Computed values

r2SCAN+rVV10 predicts that bis(ethylcyclopentadienyl)ruthenium adsorbed on a full inhibitor layer of 3-hexyne (bound by hexyne + H* → C6H11*; 3.1 per nm²) on TiN(111), with a full layer of O in the places of the next N, and H on one O in three (1.62 nm² cell) has a shortest carbon–hydrogen distance, from the molecule to an inhibitor of 2.57 Å, a height of the precursor Ru atom above the topmost heavy atom of the undisturbed layer of 3.2 Å and a net Bader charge of the adsorbed molecule of 0.01 e.